Calculated properties

Crystal & Symmetry & Theory & Result & experimental value \\
\hline
rock-salt ScS & - & DFT (r2SCAN) & theoretical density 3.62 g/cc; energy of cohesion 5.60 eV per atom; D(E$_{F}$) 0.51 per eV per atom & density = 3.66 g/cm³ (NaCl type, 298 K) \\
K$_{2}$CrCl$_{4}$ & P2$_{1}$/c & r2SCAN+U+rVV10 & theoretical density 2.40 g/cc; formation energy with respect to competing phases 3 meV/atom & - \\
AgYO$_{2}$ & R$\bar{3}$m & DFT (PBE) & theoretical density 5.64 g/cc; formation energy with respect to competing phases -14 meV/atom; energy of cohesion 5.52 eV per atom & - \\
Sc$_{2}$CS & R$\bar{3}$m & r2SCAN+rVV10 & theoretical density 3.67 g/cc; formation energy with respect to competing phases -64 meV/atom; energy of cohesion 6.38 eV per atom & - \\
CdThF$_{6}$ & P2$_{1}$/m & DFT (r2SCAN) & theoretical density 7.29 g/cc; formation energy with respect to competing phases 3 meV/atom; energy of cohesion 5.24 eV per atom & - \\
Sc$_{3}$NiC$_{4}$ & Immm & DFT (r2SCAN) & theoretical density 4.52 g/cc; formation energy with respect to competing phases -11 meV/atom; energy of cohesion 6.44 eV per atom; D(E$_{F}$) 0.21 per eV per atom & - \\
CsLuSnS$_{4}$ & P2$_{1}$ & r2SCAN+rVV10 & theoretical density 4.66 g/cc; formation energy with respect to competing phases 45 meV/atom; energy of cohesion 4.43 eV per atom & - \\
TlIO$_{3}$ & R3m & r2SCAN+rVV10 & theoretical density 7.08 g/cc; formation energy with respect to competing phases -3 meV/atom; energy of cohesion 3.08 eV per atom & density = 6.8 g/cm³ (trigonal) \\
ScRh$_{6}$P$_{4}$ & P$\bar{6}$m2 & DFT (r2SCAN) & theoretical density 8.58 g/cc; formation energy with respect to competing phases 54 meV/atom; energy of cohesion 5.51 eV per atom; D(E$_{F}$) 0.41 per eV per atom & - \\
TiZn$_{2}$ Laves phase & - & DFT (r2SCAN) & theoretical density 6.70 g/cc; formation energy with respect to competing phases -57 meV/atom; energy of cohesion 2.83 eV per atom; D(E$_{F}$) 0.47 per eV per atom & - \\
SrSnSiO5 & C2/c & DFT (r2SCAN) & theoretical density 5.05 g/cc; formation energy with respect to competing phases 7 meV/atom; energy of cohesion 5.73 eV per atom & - \\
Sc$_{2}$Rh$_{5}$AgB$_{2}$ & Cmmm & DFT (r2SCAN) & theoretical density 8.65 g/cc; formation energy with respect to competing phases 71 meV/atom; energy of cohesion 5.73 eV per atom; D(E$_{F}$) 0.06 per eV per atom & - \\